Calculated properties

Q: What does a mean-field microkinetic model on r2SCAN+rVV10//rev-vdW-DF2 (worse than guessing on published processes) give for thermal ALD W on W(110), pulse sequence WOCl4 → 1,3-cyclohexadiene (doses: 10 Pa for 2 s then 100 Pa for 10 s, with 5 s purges, chd: 1,3-cyclohexadiene) (remark: this model missed its lab check; no growth of W, with solid WCl3 favoured; that may be false, as this functional puts deposition too far uphill)?
A: The net W deposition per ALD cycle at 200 °C is 0.00 atoms/nm².